DFT results

As3 C1 V5 (space group No. 193)
functional: BEEF-vdW
density of states within about 0.4 eV of the Fermi level: 0.902 states/eV per atom